Calculated properties

Compound, System, Theory, Remark, Shortest bond from adsorbate O to surface In [Å], Largest change in N-O bond length on adsorption [Å], Largest change in N-N bond length on adsorption [Å]
N₂O on a fluorinated bixbyite In₂O₃(111) slab with 10.1 surface F per nm², "not dissociated, surface concentration 0.56E14 cm-2", r2SCAN+rVV10, one of several forms of this termination, 2.46, 0.016, -0.008